compound	space group	functional	remark	hole mass (harmonic mean over directions) [m_e]
Ba4As2S	Fd-3m	GGA-PBEsol	-	1.343
trigonal HgSnS2	P-3m1	r²SCAN	-	0.528
trigonal Bi2SrBa2	P-3m1	LMBJ	-	0.292
rhombohedral SrRb2Se2O8	R-3m	r²SCAN	doubtful	4.854
CaZnS2	Pmmn	WC	doubtful	0.489
RbAuS2	P4/mbm	HLE17	doubtful	1.452
MgCdSSe	Pm	mBEEF	doubtful	0.758
tetragonal LuSbO4	P4/nbm	r²SCAN	-	2.646